Computed values

strontium nitride (P-3m1) was studied in DFT-r2SCAN, where its density of electronic states g(E) within roughly 0.2 eV on either side of the Fermi level equals 0.813 states/eV per atom. Within DFT-PBEsol, the calcium lanthanum palladium arsenide CaLaPd2As2 (P-3m1) (+1.2% [11-20] uniaxial strain) is found to have a density of electronic states g(E) within roughly 0.2 eV on either side of the Fermi level of 0.333 states/eV per atom, a total energy per atom referenced to zero strain of 0.825 meV/atom and a σ_uniaxial (tensile > 0) of 1.135 GPa.